OFR2 predicts that Ti4Fe4CoIr3In4 (P-43m) has a N(E) within ~0.4 eV of E_F of 0.906 states/eV per atom, a spin polarization around the Fermi energy of -30.66 % and a max. atomic spin moment m_s of 1.960 μ_B.
PBEsol predicts that Fe3PtNi4 (P-1) has a N(E) within ~0.4 eV of E_F of 0.866 states/eV per atom, a spin polarization around the Fermi energy of -42.03 % and a max. atomic spin moment m_s of 2.785 μ_B.